Calculated properties

Compound & Symmetry & Functional & Remark & Electronic thermal conductivity LσT at 300 K (Wiedemann–Franz) [W m-1 K-1] & Pugh's ductility index (B/G) & Longitudinal sound velocity v$_L$ [km/s] & S-wave velocity V$_S$ [km/s] & Average speed of sound [km/s] & Debye characteristic temperature [K] & Glass limit of κ$_{lat}$ [W m-1 K-1] \\
\hline
HfScP$_2$ & R-3m & DFT-r2SCAN & metallic, and in good metals electrons carry most of the heat & 43 & 1.51 & 6.01 & 3.56 & 3.94 & 446 & 1.1 \\